First-principles data

According to r2SCAN meta-GGA, orthorhombic Pt3Ni in Imm2 has a stiffness coefficient c44 of 40.3 GPa, a stiffness coefficient c55 of 114 GPa and a stiffness coefficient c66 of 36.9 GPa.

At the r2SCAN meta-GGA level, tetragonal Al12Ca in I4/mmm shows a bulk elastic modulus of 78 GPa.

At the r2SCAN meta-GGA level, tetragonal SnRh3B in I4/mcm shows a stiffness coefficient c11 of 311 GPa, a stiffness coefficient c12 of 167 GPa, a stiffness coefficient c13 of 164 GPa, a stiffness coefficient c33 of 338 GPa, a stiffness coefficient c44 of 49.2 GPa and a stiffness coefficient c66 of 81.4 GPa.

According to r2SCAN+rVV10, hexagonal PaHBr2 in P63/mmc has a ⟨q_Bader⟩(Pa) of 1.92 e, a ⟨q_Bader⟩(H) of -0.62 e and a ⟨q_Bader⟩(Br) of -0.65 e.

According to r2SCAN + spin-orbit coupling, monoclinic C14H10MnN6O4 in Cc has a MAE per unit volume of 0.0030 MJ/m³ and a magnetocrystalline energy of 0.0075 meV per magnetic atom.

At the r2SCAN meta-GGA level, hexagonal CuCaSi in P-6m2 shows a mean atomic volume of 20.0 Å^3/atom.

At the r2SCAN+rVV10 level, triclinic C18H18O2 in P-1 shows a principal EFG component Vzz at the O site of -18.0 ×10²¹ V/m², a quadrupole asymmetry parameter for oxygen of 0.28, an unsigned quadrupole coupling constant (QCC) of O of 11.1 MHz and an O NQR frequency ν_NQR (highest line) of 3.29 MHz.

At the r2SCAN+rVV10 level, orthorhombic CdGdKTe3 in Cmcm shows an average atomic basin volume of potassium from Bader analysis of 22.8 Å3, an average atomic basin volume of gadolinium from Bader analysis of 18.9 Å3, an average atomic basin volume of cadmium from Bader analysis of 22.1 Å3 and an average atomic basin volume of tellurium from Bader analysis of 47.0 Å3.